Simulation summary

Calculations on a freestanding sheet of NiFeTe with r2SCAN yield an electronic density of states near the Fermi level (within about 0.4 eV) of 0.612 states/eV per atom, a spin polarisation in the vicinity of the Fermi level of -14.30 % and a maximum site-projected spin moment of 2.963 μB.
Calculations on B₅PAs₂Sb₂ [Imm2, no. 44] with HISS yield a calculated minimum vertical band gap of 1.335 eV.
With r2SCAN, we obtain for the (001) face of Ni₄YbAs₂ [P4₂/mnm, no. 136] (9.2 Å thick film) an electron work function of 4.18 eV.
Calculations on the (101̄1) face of AlPd₆La₂ [R3̄m, no. 166] (9.6 Å thick film) with HSE06 yield an electronic density of states near the Fermi level (within about 0.2 eV) of 0.274 states/eV per atom.